Calculated properties

- adsorbed SiHI$_2$ on the mixed Ru/Si-terminated (110) surface of CsCl-type RuSi with a precoverage of 12.3 F atoms per nm², A = 0.97 nm²: RPBE//rev-vdW-DF2 (remark: the same calculation in rev-vdW-DF2 missed its lab check on clean surfaces; the surface itself rearranges; the layer rearranges into a lower form than its reference; the layer has a lower arrangement that the search missed; may include a further rebuilding of the surface) formation energy (against HI(g), SiH4(g) and H2(g)) -0.72 eV
- F interstitial in amorphous InGaZnO$_4$ (cooling rate 270 K/ps), site where it relaxes to a fluoride ion in charge state -1, F coordinated to two In atoms at 2.09 and 2.26 Å, E$_F$ at the CBM, relative to ½F$_2$: HSE06 (relaxed in HSE06) (remark: a learned potential made the glass; not checked against measurements; one site in one model) formation energy (charge -1) -3.72 eV
- SiH$_3$ on Cl-precovered Mo(321) (7.2 Cl/nm²), A = 1.11 nm²: RPBE//rev-vdW-DF2 (remark: the same calculation in rev-vdW-DF2 missed its lab check on clean surfaces) formation energy (against SiH4(g) and H2(g)) -0.95 eV, change in adsorption energy from the clean surface (positive if weaker) 0.94 eV
- atomic Al adsorbed on Al/Sc-terminated Al3Sc(111) precovered with 15.3 Al per nm², A = 2.03 nm²: RPBE//rev-vdW-DF2 (remark: the same calculation in rev-vdW-DF2 missed its lab check on clean surfaces; an adsorbed state may be short-lived) formation energy (against Al(s)) 0.54 eV
- OH* on Rh(111) at an EtCp precoverage of 1.9 nm⁻², A = 1.57 nm²: RPBE//rev-vdW-DF2 (remark: the same calculation in rev-vdW-DF2 missed its lab check on clean surfaces) formation energy (against H2O(g) and H2(g)) 0.52 eV
- a Si vacancy near the interface of SiO2 on 4H-SiC(1-100), 1.0 Å into the 4H-SiC from interface 1, at a site bonded to 3 C + 1 O, Fermi level at the VBM of 4H-SiC, against Si: hybrid DFT (HSE06) (remark: one site in one model; the defect moves or rebonds away from this site; includes a wider rearrangement of the stack; not converged with the cell's size; not checked against measurements) formation energy (charge +3) 3.22 eV
- CH$_3$C(CH$_3$)NC(CH$_2$)NCH(CH$_2$)CH$_2$ on the Ni/Si-terminated NiSi(010) surface (b < a < c setting): optB88-vdW//rev-vdW-DF2 (remark: the same calculation in rev-vdW-DF2 missed its lab check) formation energy (against CH4(g), NH3(g) and H2(g)) 6.10 eV
- adsorbed CHCHCHCC on Ir(100): optB88-vdW//rev-vdW-DF2 (remark: the same calculation in rev-vdW-DF2 missed its lab check) formation energy (against CH4(g) and H2(g)) 4.22 eV
- interstitial oxygen near the 4H-SiC(0001)/Al$_2$O$_3$ interface, 5.2 Å into the amorphous Al2O3 from interface 2, the C face, (000-1), of 4H-SiC against Al2O3, bonded to 2 Al at charge 0, bonded to 3 Al at charge -2, Fermi level at the VBM of 4H-SiC, against O2 molecules: HISS (remark: one site in one model; not checked against measurements) formation energy (charge -1) 1.80 eV
- water interstitial (H2O or 2 OH) in amorphous In-Ga-Zn oxide of atomic ratio In:Ga:Zn = 1:1:2, at a site beside a void where it rests at charge 0 as two hydroxyls, with O bonded to Zn at 2.06 Å, Zn at 2.08 Å, In at 2.18 Å, and O bonded to Ga at 1.90 Å, Zn at 2.07 Å, Fermi level at the conduction band minimum, against water vapour: HISS (remark: a learned potential made the glass; not checked against measurements, and a related check on crystals missed; without dispersion; one site in one model) formation energy (charge 0) -1.58 eV
- fluorine incorporated in place of oxygen in an amorphous oxide of In, Ga and Zn in the atomic ratio 2:1:1, in place of an O atom that was bonded to Ga at 1.86 and 1.90 Å and In at 2.05 Å, Fermi level at the bottom of the conduction band, with 1/2 F$_2$ and 1/2 O$_2$ as references: hybrid DFT (HSE06) (remark: a learned potential made the glass; not checked against measurements; one site in one model; includes a lasting rearrangement of the glass) formation energy (charge +1) -1.11 eV
- interstitial H near the interface of SiO2 on Si0.75Ge0.25(110) strained to Si, 1.3 Å into the amorphous SiO2 from interface 1, bonded to 1 O at charge +1, bonded to 1 Si at charge -1, Fermi level at the VBM of Si0.75Ge0.25, against H2 molecules: DFT (r2SCAN) (remark: one site in one model; its rebonding leaves an atom further out short of a bond; not checked against measurements) formation energy (charge 0) 1.19 eV, formation energy (charge -1) 1.23 eV
- interstitial C near the interface of amorphous SiO2 on amorphous InGaZnO4, 1.4 Å into the amorphous InGaZnO4 from interface 2, bonded to 1 Ga + 2 O at charge +2, bonded to 2 O + 1 Zn at charge 0, Fermi level at the VBM of amorphous InGaZnO4, against graphite: hybrid DFT (HSE06) (remark: one site in one model; not converged with the cell's size; not checked against measurements) formation energy (charge +2) -2.60 eV
- a Ga vacancy near the interface of pseudomorphic Al0.5Ga0.5N on GaN(0001), 6.2 Å into the GaN from interface 1, the Ga face, (0001), of GaN against Al0.5Ga0.5N, at a site bonded to 4 N, Fermi level at the VBM of GaN, against α-Ga: DFT (r2SCAN) (remark: one site in one model; not checked against measurements) formation energy (charge 0) 7.45 eV, formation energy (charge -1) 8.37 eV, formation energy (charge -2) 9.71 eV, formation energy (charge -3) 11.46 eV
- CCHCHCHCHC on the Al/Ru-terminated (110) surface of RuAl: r²SCAN+rVV10//rev-vdW-DF2 (remark: the same calculation in rev-vdW-DF2 missed its lab check; the slab's lower magnetic state isn't used) formation energy (against CH4(g) and H2(g)) 6.35 eV
- SiH$_3$SiHSiH$_3$ adsorbed on a silicon-terminated NiSi$_2$(111) slab precovered with 8.7 chlorine atoms per nm², A = 1.15 nm²: optB88-vdW//rev-vdW-DF2 (remark: the same calculation in rev-vdW-DF2 missed its lab check on clean surfaces; the surface itself rearranges) formation energy (against SiH4(g) and H2(g)) 0.58 eV, change in adsorption energy from the clean surface (positive if weaker) 1.46 eV